First-principles data

| Crystal | Space group | Functional | Result |
|---|---|---|---|
| WCrP2 | P3m1 | PET-OMat-S (machine-learned potential) | single-crystal elastic constant C44 197.8 GPa; ω_max(Γ) of the simulation cell 453.4 cm-1; Poisson's ratio (Voigt–Reuss–Hill average) 0.233; aggregate compressional wave velocity VP 6.373 km/s; transverse wave speed cT in a polycrystalline solid 3.760 km/s; Debye temperature (elastic) 520.3 K |
| PZT 50/50 | P4/mmm | r2SCAN | single-crystal elastic constant C44 83.56 GPa; Poisson's ratio (Voigt–Reuss–Hill average) 0.280; aggregate compressional wave velocity VP 6.152 km/s; transverse wave speed cT in a polycrystalline solid 3.404 km/s; Debye temperature (elastic) 477.7 K |